First-principles data

In2AgAu6 (100) surface (P42/mnm), 4.4 Å film by vdW-DF-cx (remark: doubtful) -> density of states within about 0.2 eV of the Fermi energy 0.216 states/eV per atom
Al3ZnNi4 (P4/mmm) by SG4 -> density of states within about 0.2 eV of the Fermi energy 0.440 states/eV per atom
V3B2 (P4/mbm), (100) surface, 5.7 Å film by GGA-PBEsol -> density of states within about 0.2 eV of the Fermi energy 0.900 states/eV per atom
AlTi8 (I4/mmm) by r²SCAN -> density of states within about 0.2 eV of the Fermi energy 1.105 states/eV per atom